Calculated properties

hybrid DFT (HSE06) run on Cs2KZrOH5 (I4mm), +1% uniaxial strain along [100], other dimensions held finished: calculated direct band gap = 3.764 eV
PET-OMAD-S (machine-learned potential) run on CoCN2 (P63/mmc), -1% biaxial strain in the (0001) plane finished: lowest optical-branch frequency at the BZ center (negative for an imaginary mode) = 91.21 cm⁻¹